Computed values

compound; space group; functional; formation enthalpy [eV atom⁻¹]; measured
ordered Ta₀.₅Nb₁.₅NiSi₂; Cm, monoclinic; RPA@r2SCAN; -0.7; -
Mn4Co8Sn3Pb; Pm-3m; r2SCAN+rVV10; -0.1; -
niobium dioxide; P1̄, triclinic; DFT (PBEsol); -2.6; NbO2 (I41/a): formation enthalpy -796.2 kJ/mol (298 K)
Sc₃Rh₂PdGa₃; P6̄2m, hexagonal; DFT (PBEsol); -0.9; -
CaYRhGa; Amm2, orthorhombic; r2SCAN meta-GGA; -0.7; -
HgGa₂Te₂Se₂; P1, triclinic; DFT (PBEsol); -0.4; -
Pd3B2; R-3c; PET-OMAD-S (machine-learned potential); -0.2; -
GeBiTe₃; P3̄1m, trigonal; PET-MAD-S 1.6+D3(BJ) (machine-learned potential); -0.2; -